compound	symmetry	case	functional	remark	result
Al5As4Sb	Cm	-	MACE-MPA-0 (machine-learned potential)	-	cell volume per atom 24.4 Å³/atom
daubréelite (iron chromium sulfide)	-	biaxially strained by -1% in the (001) plane	PET-OMat-S (machine-learned potential)	not the ground state	ΔE vs. the undeformed cell 1.308 meV per atom; half-trace of the in-plane stress tensor (compression negative) -1.231 GPa